First-principles data

CaVP2Se6 (space group R3) by r²SCAN+rVV10 → density 4.23 g/cc, formation energy ΔEcp relative to the most competing phases 39 meV/atom, atomization energy per atom 3.84 eV per atom